First-principles data

InRu2Lu (Fm-3m)
functional: r²SCAN
remark: the magnetic order is undecided
site magnetic moment (max.): 0.24 μ_B
magnetization: 0.09 T
absolute spin polarisation at the Fermi level: 20 %
FM stabilisation energy against the most favourable competing order: 2 meV per magnetic atom

Ru2BaO6 (P6_3/mcm)
functional: r²SCAN
site magnetic moment (max.): 1.38 μ_B
magnetization: 0.00 T
FM stabilisation energy against the most favourable competing order: -255 meV per magnetic atom